- ordered CuS0.5Te0.5 [P-4m2, #115], +2.4% biaxial strain in the (100) plane: r2SCAN-L electronic density of states near the Fermi level (within about 0.2 eV) 0.699 states/eV per atom, mean carrier speed at the Fermi energy 4.230 10⁵ m/s, strain-induced change in total energy 6.686 meV per atom, mean in-plane stress (negative in compression) 1.925 GPa
- NbRu3 [I4/mmm], on the lattice of NbAl3: r2SCAN electronic density of states near the Fermi level (within about 0.2 eV) 1.238 states/eV per atom, mean carrier speed at the Fermi energy 3.848 10⁵ m/s, direction-averaged Drude plasma frequency 6.423 eV, unscreened plasma energy in the basal plane 5.999 eV, bare c-axis plasma frequency ω_p,c 7.199 eV, ⟨ρλ⟩ (orientational average) 5.643 10⁻¹⁶ Ω m²
- Ti4Al3 [P6/mmm], +1.5% shear strain between [1-100] and [0001]: HSE06 electronic density of states near the Fermi level (within about 0.2 eV) 0.389 states/eV per atom, strain-induced change in total energy 1.172 meV per atom, shear stress τ 1.549 GPa
- B11 TiAg [P4/nmm, #129], +2.4% uniaxial strain along [110]: r2SCAN electronic density of states near the Fermi level (within about 0.2 eV) 0.382 states/eV per atom, mean carrier speed at the Fermi energy 4.369 10⁵ m/s, strain-induced change in total energy 2.038 meV per atom, axial stress under uniaxial loading (tensile positive) 1.655 GPa
- Ba-Cd compound BaCd2 [Fd-3m, #227]: HISS electronic density of states near the Fermi level (within about 0.2 eV) 0.782 states/eV per atom
- Mg-Ir-Cu compound Mg4IrCu [I422, #97], at 7.5 GPa: r2SCAN electronic density of states near the Fermi level (within about 0.2 eV) 0.192 states/eV per atom
- In5N3P2 [R-3m]: r2SCAN (remark: doubtful) electronic density of states near the Fermi level (within about 0.2 eV) 0.216 states/eV per atom
- InGaS2 [I4/mcm]: r2SCAN electronic density of states near the Fermi level (within about 0.2 eV) 0.046 states/eV per atom, G_H 26.78 GPa, Young's modulus (Voigt–Reuss–Hill average) 65.49 GPa, C11 71.59 GPa, C12 24.56 GPa, C13 12.04 GPa
- CuAl2-type FeGe2, -2.4% uniaxial strain along [001], other dimensions held: PBEsol electronic density of states near the Fermi level (within about 0.2 eV) 0.452 states/eV per atom, spin polarization near E_F -26.78 %, largest atomic spin magnetic moment 1.171 μ_B, strain-induced change in total energy 8.038 meV per atom, axial stress under uniaxial loading (tensile positive) -8.128 GPa [lab value: unstrained FeGe2 (I4/mcm): ordered moment 1 μB (for Fe, 4.2 K, approximate)]
- Zr-Nb-Ni compound Zr2NbNi2 [Immm, #71]: optPBE-vdW electronic density of states near the Fermi level (within about 0.2 eV) 1.269 states/eV per atom
- Nb-Cr-Mo compound Nb2Cr3Mo [R-3m, #166]: HSE06 electronic density of states near the Fermi level (within about 0.2 eV) 0.576 states/eV per atom
- Ta-V-W compound Ta2V2W3 [R-3m, #166]: r2SCAN+D3(BJ) electronic density of states near the Fermi level (within about 0.2 eV) 0.967 states/eV per atom